Computed values

| compound | symmetry | system | theory | DOS near E$_{F}$ (about ±0.4 eV) [states/eV per atom] |
|---|---|---|---|---|
| monoclinic Ti$_{3}$HfC$_{2}$Si$_{2}$ | Pm | - | HSE06 | 0.339 |
| B2 AlRu | - | point defect $\mathrm{Be_{Ru}}$, 1 in every 16 substituted | LDA | 0.701 |
| orthorhombic Ti$_{2}$CaO$_{4}$ | Cmcm | - | rMS-RPBEl | 0.400 |
| tetragonal Pd$_{9}$Y$_{2}$Te | P4/mmm | point defect $\mathrm{Zr_{Y}}$, 1 in every 4 substituted | r2SCAN | 0.453 |